Calculated properties

With r2SCAN+rVV10, we obtain for the reaction Al* + F* + HNMe2(g) → Al(NMe2)* + HF(g) at a top Al atom (originally bonded to 3 O and 3 F) on surface-fluorinated α-Al₂O₃(0001), 15.3 F nm⁻² (lateral cell area of 1.37 nm²) (remark: not checked against measurements) a reaction energy for uptake of the ligand of 2.00 eV.

Calculations on the reaction Hf(acac)* + F* + Sn(acac)2(g) → Hf(acac)2* + SnF(acac)(g) at a top Hf atom (originally bonded to 5 F and 1 O) on am-HfO₂ with 6.7 F per nm² of surface (lateral cell area of 1.19 nm²) with RPBE//r2SCAN+rVV10 (remark: not checked against measurements; a state may be metastable; crowded by its periodic images; one patch of a glass that a learned potential made; the surface is metastable, as it has a lower form) yield a reaction energy for uptake of the ligand of 0.49 eV.